First-principles data

Ge-H cleavage reaction between the OH⁻ anion and SiGe in aqueous media (cluster model: Ge(SiH3)(OH)2-H), plus 3 explicit H2O, etchant conc. 1 M, proceeding associatively by ωB97M-V/C-PCM//B3LYP-D4 (remark: this method missed its lab check) => free energy of the pre-reaction complex with respect to the isolated reactants at 25 °C 9.5 kJ/mol, Gibbs energy of activation for TS1 measured from the separated reactants (Ge-O formation and H transfer, 25 °C) 20.4 kJ/mol, Gibbs free energy of the first intermediate (adduct) relative to the separated reactants at 25 °C 13.0 kJ/mol, Gibbs free energy change ΔG on going from the separated reactants to the second TS (Ge–H scission) at 25 °C 77.7 kJ/mol, ΔG(separated reactants → Int2) at 25 °C, with the bond cleaved and a new substituent on the central atom 70.3 kJ/mol, ΔG‡ for H transfer via TS3 measured from the separated reactants at 25 °C 75.8 kJ/mol